{"formula": "Co3Ru2", "sg": "Immm, #71", "xc": "r²SCAN+rVV10", "net magnetic moment μ [μB/atom]": 1.3}
{"formula": "CuPt2Co (11-20)", "sg": "R-3m, #166", "case": "13.4 Å thick film", "xc": "LDA", "net magnetic moment μ [μB/atom]": 0.6}